Calculated properties

crystal, case, method, result
association complex formed by In(CH3)3 and SiCl(CH3)3 in the gas phase before they exchange ligands to yield In(CH3)2Cl and Si(CH3)4, singlet, ωB97X-D3(BJ), r_Si–C (bond formed during the reaction) 4.08 angstrom; MBO(Si–C) for the bond formed during the reaction 0.00
intermediate of the gas-phase ligand exchange PtH(CH3)(cod) + SiH4 → PtH2(cod) + SiH3CH3, "singlet, whose only reacting bonds are the old Pt-C and the new Pt-H; cod: 1,5-cyclooctadiene", ωB97X-D3(BJ), r_Si–C (bond formed during the reaction) 3.06 angstrom; MBO(Si–C) for the bond formed during the reaction 0.04
third transition state in the aqueous cleavage of the Si-C bond of SiF3-CH2SiH3 (a cluster model of SiC or SiCO) by NH2O⁻, "3 further explicit waters, etchant at 1 mol/L, associative path; at this point: 3 H transfers", B3LYP-D4/C-PCM, Si–C(leaving group) distance 1.933 angstrom; imag. freq. (abs. value) 893 cm^-1
the intermediate in the aqueous oxidation of the Si-C bond of Si(OH)2F-CH2SiH3 (a cluster model of SiC or SiCO) by HO2⁻, "3 further explicit waters, etchant at 1 mol/L, multistep oxidation; at this point: adduct", B3LYP-D4/C-PCM, Si–C(leaving group) distance 1.884 angstrom